Calculations on a nanosheet of MoW2S3Se3 (space group Cm) (2 layers) with PBE+D3(BJ) (remark: doubtful) yield an IP of 4.82 eV.